At the r2SCAN+rVV10 level, an isolated slab with 8 metal-atom layers built from bulk P42/nmc Hf0.5Zr0.5O2 in the (112) orientation (layered order with alternate Hf and Zr planes, 3.6 × 3.6 × 5.2 Å reference cell for indices, +1.5% biaxial lattice strain, no surface passivation) (remark: not checked against measurements; it may have no barrier to the lower form; only metastable) shows a diagonal component of the surface stress tensor along the 5.14 Å cell edge (tension positive) of -5.95 N/m, a surface stress in the in-plane direction orthogonal to the 5.14 Å edge of the surface cell (positive values tensile) of 2.97 N/m and an absolute value of the shear surface stress τxy with x parallel to the 5.14 Å lattice vector of 0.02 N/m.